Computed values

tetragonal Si3Yb5 (No. 140) by r2SCAN → V/N 24 Å^3/atom